DFT results

We ran DFT (r2SCAN) on an O vacancy in amorphous InGaZnO4 (cooled at 3 K/ps) (168-atom sample no. 4, Fermi level at the conduction band minimum, against ½O2) (remark: a learned potential made the glass; not checked against measurements) and found that its formation energy at the most stable site (charge +2) is 1.56 eV and its formation energy at the most stable site (charge 0) is 2.92 eV.